First-principles data

TiSn3S8 [P3m1] by rev-vdW-DF2 => V/N 22 A^3/atom
TiMnTe4 [P-3m1] by rev-vdW-DF2 => calculated band-gap energy 0.0 eV